α-cristobalite SiO2(101) with 4.9 single silanols per nm², band of the symmetric Ru-C stretch of CH bonded to two C and Ru (mixed with the skeletal bend at Ru bonded to seven C and O; one mode per cell) at the reacting site after the step O-H* + RuCpEt(CO)2 → O-Ru(C5H5)(CO)2* + C2H6, 1.6 nm² cell
functional: rev-vdW-DF2
remark: such values missed their lab check in r2SCAN+rVV10; the product may have lower forms; less sure, as it couples to atoms that were held
harmonic wavenumber: 304 cm-1

regular Si-O bond near the interface of SiO2 on Si(001), 0.7 Å into the amorphous SiO2 from interface 1, total charge 0, reaction: among the atoms of Si-O + HF, a step that breaks F-H and forms Si-F and O-H
functional: HSE
remark: one path at one site in one model; not checked against measurements
energy of the final state relative to the neutral site alone and HF in the gas: 0.70 eV

a bilayer of GaSe-type GaInS2 (S-Ga-In-S from the bottom) on GaSe sliding from AbbA BccB to AbbA CaaC stacking, sites lettered from the bottom, anions in capitals, strained to a common lattice
functional: DFT-LDA
remark: not checked against measurements
peak interlayer shear stress (out of AbbA BccB stacking): 345 MPa

β-Si3N4(0001) with NH2 and NH coverages of 6.0 and 6.0 nm⁻², band of the Si-N stretch of NH2 bonded to Hf and Si (one mode per cell) at the reacting site after the step N-H* + Hf(NMe2)4 → N-Hf(NMe2)3* + HNMe2, 1.5 nm² cell
functional: r2SCAN+rVV10
remark: the product may have lower forms
mean length of the stretching bonds: 1.760 Å
Cartesian force constant between the bond's two atoms (along the bond): 16.8 eV/Å²

Hf adatom on Rh(111)
functional: GGA-PBEsol
remark: the same calculation in r2SCAN+rVV10 missed its lab check on metal adatoms
adsorption energy from the free atom (negative if bound): -8.242 eV

RuTi (space group Pm-3m, no. 221), vacancy-assisted indium migration, on Ru's site, paired with a vacancy of Ru
functional: optB86b-vdW on r2SCAN geometries
remark: not checked against measurements; a structure wasn't relaxed in its final electronic state
solute-vacancy binding energy (positive if they attract): 0.07 eV

As substituting for Se in freestanding pentagonal-structured monolayer PdSe2
functional: rev-vdW-DF2
remark: a lower bound, as the guest's own compounds aren't counted; not checked against measurements
formation energy when neutral (Se-rich, with As from solid As): 0.70 eV
formation energy when neutral (Pd-rich, with As from solid As): 0.51 eV

elementary step HCOOH* → HCO* + OH* over Ru(10-15) at a PhEt precoverage of 1.8 per nm², 1.69 nm² cell, PhEt: ethylbenzene
functional: r2SCAN+rVV10//rev-vdW-DF2
remark: the same calculation in rev-vdW-DF2 missed its lab check on clean surfaces' barriers; an adsorbed state may be short-lived
activation barrier from the adsorbed reactant: 0.28 eV

one Ca atom on free-standing monolayer 1H-MoS2 with a 21.8° tilt boundary of pentagons and heptagons, with Mo-Mo bonds
functional: r2SCAN+rVV10
remark: this method missed its lab check
binding energy (at its deepest site, against the free atom, positive if bound): 4.96 eV
energy relative to bulk Ca (at its deepest site): -2.73 eV
energy relative to an adatom on the pristine sheet (at its deepest site): -3.20 eV

underdense amorphous InGaZnO4 of density 5.24 g/cm³, hydroxyl's O at interstitial H (charge -1; with two electrons trapped on metals)
functional: LAK ΔSCF on r2SCAN geometries
remark: a learned potential made the glass; some sites may ionize in a larger cell; some sites aren't minima in HSE06; most sites include a lasting rearrangement of the glass; most sites are probably less stable than at charge +1
scatter (1σ) of the core-level O 1s binding-energy shift (over 34 sites): 0.42 eV

Si–N bond scission in aqueous Si(CH3)2(NH2)-NHSiH3, a molecular model of SiCN, by H2O with the aid of NH3, 3 further explicit waters, etchant at 1 mol/L, associative path
functional: ωB97M-V/C-PCM//B3LYP-D4
remark: this method missed its lab check; the change with temperature is unreliable; ωB97M-V's Si-N barriers are far below those from measured etch rates
log10 of the Eyring rate per bond in s⁻¹ (80 °C, 1 mol/L of etchant): -3.9

4H-silicon carbide, complex of silicon-site magnesium and silicon-site vanadium, 4H polytype, charge 0, spin 1/2, on the hexagonal site of Si and the quasi-cubic site of Si, about C1 symmetry, nucleus: V with 4 C at 1.82 to 1.94 Å, part of the defect, 4.98 Å from the atom with the most spin
functional: PBEsol on HSE06 geometries
remark: transition-metal guests' couplings missed their lab check
isotropic ⁵¹V hyperfine coupling a: 1.65 MHz
axial ⁵¹V hyperfine coupling b (A∥ = a + 2b): -0.71 MHz

gas-phase dissociative electron attachment e⁻ + MgCp(iPr) → Mg(iPr) + Cp⁻
functional: ωB97M-V//ωB97X-D3(BJ)
remark: not checked against measurements
thermochemical threshold energy at 0 K: 1.81 eV

gas-phase reaction CH3CH2NCH2 → C2H5 + CH2N
functional: ωB97M(2)//PBE0-D3(BJ)
reaction enthalpy at 298 K: 311.5 kJ/mol

m-zirconia, (Cl_O + N_O) complex, charge +3, spin 1/2, on the O site with 3 Zr at a mean 2.09 Å and the O site with 3 Zr at a mean 2.09 Å, about C1 symmetry, nucleus: O with 3 Zr at 2.07 to 2.14 Å, 2.7 Å from the atom with the most spin
functional: PBEsol on HSE06 geometries
isotropic ¹⁷O hyperfine coupling a: -8.31 MHz
axial ¹⁷O hyperfine coupling b (A∥ = a + 2b): -6.36 MHz
quadrupole coupling eQVzz/h of ¹⁷O: -0.81 MHz
net spin on the atom (in its Voronoi cell): 0.040 electrons

SiHCl3 adsorbed on Si(111)-(1×1)-Cl with monolayer Cl termination of the top Si atoms, coverage 0.87 per nm², intact
functional: r2SCAN+rVV10
shortest nonbonded distance from adsorbate Cl to surface Cl: 3.69 Å
largest change in Si-Cl bond length on adsorption: 0.001 Å
largest change in Si-H bond length on adsorption: 0.000 Å

reaction Hf(N(CH3)2)3(NH2)* → Hf(N(CH3)2)3(NH)* + H* on Hf/N-terminated HfN(100)
functional: harmonic transition-state theory on rev-vdW-DF2
remark: this method missed its lab check on barriers
log10 of the forward rate constant in s⁻¹ (200 °C): 1.6
log10 of the forward rate constant in s⁻¹ (300 °C): 3.6
log10 of the forward rate constant in s⁻¹ (400 °C): 5.1
log10 of the backward rate constant in s⁻¹ (300 °C, per site at unit coverages): -2.3

Hf/TaC(100) (single adatom, bare surface)
functional: r2SCAN+rVV10
remark: this method missed its lab check on metal adatoms
adsorption energy from the free atom (negative if bound): -4.681 eV

amorphous phase of In-Ga-Zn-O with 3:2:1 cation stoichiometry, O atom (bonded to 3 In; 3.67 Å from the defect) at an O vacancy (charge +2; the missing O was bonded to 4 In; nearest metals In at 2.4 Å, In at 2.4 Å, In at 2.6 Å, In at 2.7 Å and Ga at 3.3 Å)
functional: LAK on r2SCAN geometries
remark: such values missed their lab check; a learned potential made the glass; includes a lasting rearrangement of the glass
quadrupole coupling C_Q of ¹⁷O: 5.02 MHz

molybdenum phosphide (MoP) (space group P-6m2, no. 187), Zn solute, rich limits set by the pure elements or spontaneous vacancies, ignoring other compounds
functional: r²SCAN
remark: this method missed its lab check
equilibrium activation energy of diffusion by P vacancies, from its most stable site (Mo-rich): 3.75 eV
equilibrium activation energy of diffusion by P vacancies, from its most stable site (P-rich): 5.98 eV

Si4O5N2 layer on the (001) surface of silicon, O vacancy with added F (charge 0; spin moment 1 μB; 2.1 Å into the amorphous Si4O5N2 from the interface; nearest its centre are Si at 0.5 Å, O at 1.4 Å and O at 1.5 Å) in a stack
functional: PBEsol on HSE06 geometries
remark: atoms' shifts narrowly missed their lab check; one small model of the interface
initial-state Si 2p binding-energy shift caused by the defect (one atom 3.2 Å from the defect's centre): -0.03 eV
initial-state Si 2p binding-energy shift caused by the defect (one atom 3.5 Å from the defect's centre): -0.56 eV
initial-state O 1s binding-energy shift caused by the defect (one atom 3.7 Å from the defect's centre): 0.07 eV
initial-state O 1s binding-energy shift caused by the defect (one atom 3.8 Å from the defect's centre): -0.02 eV
initial-state O 1s binding-energy shift caused by the defect (one atom 3.9 Å from the defect's centre): -0.03 eV
initial-state N 1s binding-energy shift caused by the defect (one atom 4.2 Å from the defect's centre): 0.08 eV

interstitial hydrogen just below the molybdenum (111) surface, the most weakly bound atom of an adsorbed layer of 9.7 H atoms/nm² (5 per cell), with the others left on the surface, most stable site 2.15 to 4.3 Å deep
functional: BEEF-vdW on rescaled rev-vdW-DF2 geometries
remark: the same calculation in rev-vdW-DF2 missed its lab check on pure metals
energy relative to H on the surface: 0.95 eV

AlSc (space group Pm-3m, no. 221), S_i, under 1 bar each of H2S and H2, if no compound forms
functional: r2SCAN+rVV10 on rescaled r2SCAN geometries
remark: not checked against measurements; beyond the dilute limit, so only a formal value
log10 of the solubility in S atoms per host atom (100 °C): 3.2
log10 of the solubility in S atoms per host atom (400 °C): 0.6
log10 of the solubility in S atoms per host atom (800 °C): -0.5

hafnium silicate (HfSiO4) (space group I4_1/amd, no. 141), (Ti_Hf + Y_Hf) complex, charge 0, spin 1/2, about C1 symmetry, nucleus: Si with 4 O at 1.58 to 1.67 Å, 1.67 Å from the atom with the most spin
functional: r2SCAN on HSE06 geometries
net spin on the atom (in its Voronoi cell): -0.005 electrons